Simulation summary

RuO<sub>4</sub>/α-cristobalite SiO<sub>2</sub>(101), single-silanol density 4.9 nm⁻², 0.61 intact molecules per nm² by r2SCAN+rVV10 -> surface preparation energy (distortion to the adsorption geometry) 0.03 eV, adsorbate deformation energy 0.00 eV, adsorbate-surface interaction energy relative to the deformed fragments -0.48 eV, nonlocal correlation contribution to the adsorption energy (dispersion) -0.24 eV, adsorption-induced change in zero-point energy 0.02 eV, highest harmonic wavenumber of the adsorbate 987 cm⁻¹